First-principles data

transition-state theory on r²SCAN+rVV10 (no better than guessing on published processes) run on clean (001) surface of C54-phase TiSi2 compared with an amorphous SiO2 surface bearing 4.1 OH/nm², initial uptake of MoCl5 after the inhibitor aniline (100 Pa; a full layer wherever it stays), precursor partial pressure 10 Pa (remark: this method missed its lab check on sticking probabilities; first steps on ideal surfaces, not a film's selectivity; one patch of a glass that a learned potential made; the limits are for a further step that takes 1 s or no time; the slab has a lower form; this approach missed its lab check on selectivity; uptake on SiO2 may be too low; uptake on TiSi2(001) is rough) finished: lower-bound estimate of the decadic logarithm of the uptake-rate ratio of TiSi2(001) to SiO2 at 250 °C = -19.1, lower-bound estimate of the decadic logarithm of the uptake-rate ratio of TiSi2(001) to SiO2 at 400 °C = -15.2, lower-bound estimate of the decadic logarithm of the uptake-rate ratio of TiSi2(001) to SiO2 at 550 °C = -14.5, upper limit of log10 of the uptake rate on TiSi2(001) over that on SiO2 at 250 °C = -12.3, upper limit of log10 of the uptake rate on TiSi2(001) over that on SiO2 at 400 °C = -9.6, upper limit of log10 of the uptake rate on TiSi2(001) over that on SiO2 at 550 °C = -7.8